compound	functional	work of separation [J/m²]	shortest distance across [Å]	interface dipole [eV]
InSe(0001) [P-6m2] covered by Bi2Se3(0001) [R-3m]	r2SCAN+rVV10	0.27	3.75	-0.03